At the DFT-r2SCAN level, CaAgCdSi2 (I-4m2, tetragonal) shows an electronic DOS in a window of about ±0.2 eV centered on the Fermi energy of 0.172 states/eV per atom.
According to TM, Tl3ClBr2 (P-3m1, trigonal) (remark: doubtful) has an average electron effective mass of 0.32 mₑ.